{"compound": "α-cristobalite SiO2(101) with 4.9 single silanols per nm²", "system": "surface O atom (bonded to H and Si, and to In of the adsorbate; 0.1 Å above the adsorbate-free surface's top heavy atom) beside the adsorbed product of the step In-O-H* + Hf(NMe2)4 → In-O-Hf(NMe2)3* + HNMe2 (earlier: InMe3 binds at O-H and loses Me as CH4, then H2O replaces the grafted group's Me with OH, releasing CH4 (twice)), coverage 0.61 per nm²", "method": "HSE06 ΔSCF on r²SCAN+rVV10 geometries", "remark": "its lab check passed, but had no case like this; the product may have lower forms", "O 1s XPS binding energy referred to the vacuum level of the surface before adsorption and calibrated to a single measured peak [eV]": 539.14, "binding energy offset of the oxygen 1s photoemission peak from the substrate's own peak [eV]": 1.19}